Computed values

Within r2SCAN meta-GGA, Ba4CeO8Ti in Cmmm is found to have a shear modulus of elasticity of 49 GPa and a Young's modulus of elasticity of 128 GPa. Within G0W0 with spin-orbit coupling, I8K2Pb3 in C2/m is found to have a calculated bandgap energy of 3.59 eV.